Calculated properties

iridium(111) carrying a quarter monolayer of oxygen in fcc hollows, (2×2), band of the twist of CH2 bonded to C and Ir (mixed with the twist of CH2 bonded to two C; wag of CH2 bonded to C and Ir; one mode per cell) at the reacting site after the step Ru(EtCp)2 → C14H17Ru* + H* (Ru(EtCp)2 dissociates at a C-H bond of an ethyl's CH3), 1.0 nm² per periodic cell by r2SCAN+rVV10 (remark: such values missed their lab check in r2SCAN+rVV10; the product may have lower forms) → harmonic normal-mode frequency 1099 cm^-1
gaseous Se(NMe2), name: (dimethylamido)selenium by G0W0@ωB97X-D3(BJ)//ωB97X-D3(BJ) (remark: not checked against measurements) → vertical ionization energy from occupied level 7 (counted from the HOMO, degenerate levels as one) 13.1 eV, vertical ionization energy from occupied level 8 (counted from the HOMO, degenerate levels as one) 13.9 eV, vertical ionization energy from occupied level 9 (counted from the HOMO, degenerate levels as one) 14.5 eV, vertical ionization energy from occupied level 10 (counted from the HOMO, degenerate levels as one) 16.0 eV, vertical ionization energy from occupied level 11 (counted from the HOMO, degenerate levels as one) 16.0 eV, vertical ionization energy from occupied level 12 (counted from the HOMO, degenerate levels as one) 16.3 eV
hydroxylated α-Al2O3(0001) with 15.3 bridging OH per nm², reaction O-H* + InCp → O-In* + CpH (first ligand exchange), A_cell = 1.37 nm² by r2SCAN+rVV10 → calculated thin-slab band gap including surface states before the reaction 4.97 eV, calculated thin-slab band gap with surface states for the activated complex 4.06 eV
Zn interstitial near the amorphous HfO2/amorphous InGaZn4O7 interface, 5.9 Å into the amorphous HfO2 from interface 1, bonded to 5 O at charge +2 by TASK (remark: one site in one model; shallow levels aren't counted; includes a wider rearrangement of the stack) → q for E_VBM ≤ E_F ≤ E_CBM in a-InGaZn4O7 2 e
excess hydrogen atom in a-W4N, ensemble average over cells, tunneling effects ignored by PBEsol + harmonic transition-state theory on rescaled r2SCAN geometries and vibrations (remark: not checked against measurements; for H in metallic glasses such barriers are mostly above the measured ones; a learned potential made the glass; may be off by several orders of magnitude) → log10 of the diffusion coefficient in m²/s at 25 °C -23.1, log10 of the diffusion coefficient in m²/s at 100 °C -19.8, log10 of the diffusion coefficient in m²/s at 400 °C -13.9
the reaction NiCl2* + H* → NiCl* + HCl* on Ni/Si-terminated NiSi(111) precovered with 2.6 H per nm², 1.16 nm² cell by RPBE//rev-vdW-DF2 (remark: the layer rearranges into a higher form than its reference, and a lower one may exist; the clean surface's value is doubtful; the barrier may be too low, as DFT didn't follow the whole path) → transition-state energy relative to that on the clean surface, both referenced to the gas phase 0.66 eV
individual Mn adatom on Ru(0001) at +1.5% (tensile) in-plane biaxial strain by transition-state theory on RPBE with r2SCAN+rVV10's prefactor (remark: not checked against measurements) → single-path hopping rate in the most favorable direction at 25 °C 2.7e+09 s⁻¹, single-path hopping rate in the most favorable direction at 100 °C 1e+10 s⁻¹, single-path hopping rate in the most favorable direction at 250 °C 4.9e+10 s⁻¹
IrO2 [P4_2/mnm], K impurity, rich limits from the elemental reference phases or the onset of spontaneous vacancy formation, neglecting secondary compound phases by PBEsol on r2SCAN geometries (remark: the same calculation in r2SCAN missed its lab check; this route is in doubt) → equilibrium activation energy for diffusion by the Ir vacancy mechanism, relative to its most stable site (Ir-rich limit) 6.95 eV, O-rich equilibrium activation enthalpy of diffusion via V_Ir, with its most stable site as the zero of energy 4.29 eV
Ga7AlAs8 [F-43m], Mn at an interstitial site (Mn_i), ordered alloy, elemental reference states for all atomic chemical potentials by rev-vdW-DF2 with HSE06 band edges (remark: a lower state may be missing; not checked against measurements) → defect formation energy with E_F halfway between the VBM and CBM 2.14 eV, favored charge state for the Fermi level at the gap center 2 e
amorphous SiO2 with 4.1 OH per nm², band of the Si-O stretch of O bonded to Hf and Si (mixed with the motion of the slab's own bonds; one mode per cell) at the reacting site after the step O-H* + HfCl4 → O-HfCl3* + HCl, 1.5 nm² cell by PBEsol (remark: one small patch, and a learned potential made the glass; the product may have lower forms) → average length of the stretching bonds 1.599 Å
the reaction SiHCl3* → SiHCl2* + Cl* on Si-terminated MnP-type RhSi(011) (axes b < a < c) precovered with 12.6 Si per nm², 1.58 nm² cell by optB88-vdW//rev-vdW-DF2 (remark: the same calculation in rev-vdW-DF2 missed its lab check on clean surfaces' barriers; the surface itself rearranges; the search may have missed a lower arrangement of the layer; the saddle is mainly another motion than the bond's breaking) → activation barrier for the back reaction starting from separately adsorbed products 1.32 eV
molybdenite (MoS2) [P6_3/mmc], Mo-site Nb paired with S-site O (NbMo–OS), 2H polytype, at the measured lattice, charge -1, Cs symmetry, local vibrational mode: the highest of 4 by r2SCAN → harmonic wavenumber shift Δν on substituting ¹⁸O for ¹⁶O at the defect's oxygen site -25.5 cm^-1